{"formula": "W on In's site with added H near the interface of amorphous Al2O3 on bixbyite In2O3(001)", "case": "3.7 Å into the bixbyite In2O3 from interface 1", "xc": "DFT-HSE06", "remark": "one site in one model; the passivant doesn't stay bonded at the defect; this method missed its lab check", "Fermi-contact term A_iso for W-183, atom of highest spin density, q = +3 [MHz]": -133.0}
{"formula": "Se vacancy with added 2 H near the interface of amorphous HfO2 on monolayer WSe2", "case": "1.6 Å from interface 1 in monolayer WSe2", "xc": "HSE06+D3(BJ)", "remark": "one site in one model; this method missed its lab check", "Fermi-contact term A_iso for W-183, atom of highest spin density, q = +1 [MHz]": 2.3}
{"formula": "W_Ga with added H near the a-SiO2/a-InGaZnO4 interface", "case": "within non-crystalline InGaZnO4, 6.1 Å from interface no. 1", "xc": "DFT-HSE06", "remark": "one site in one model; the passivant doesn't stay bonded at the defect; this method missed its lab check", "Fermi-contact term A_iso for W-183, atom of highest spin density, q = +3 [MHz]": -54.1}
{"formula": "W on In's site with added H near the interface of amorphous Al2O3 on amorphous In3GaZn2O8", "case": "0.3 Å into the amorphous In3GaZn2O8 from interface 1", "xc": "DFT-HSE06", "remark": "one site in one model; this method missed its lab check", "Fermi-contact term A_iso for W-183, atom of highest spin density, q = +3 [MHz]": -156.3}